DFT results

Crystal & Symmetry & System & Method & Remark & Result \\
\hline
ordered Ge$_{0.5}$Si$_{0.5}$O$_2$ & C2 & ε$_{biax}$ = +2.4% in the (001) plane & DFT-PBEsol & - & mean atomic volume 16.3 Å^3/atom \\
ZnV2O6 & C2 & +2.25% biaxial strain in the (001) plane & DFT-PBE & doubtful: the k-points may have missed a band edge, or a crossing of bands & m$_e$* 4.27 mₑ \\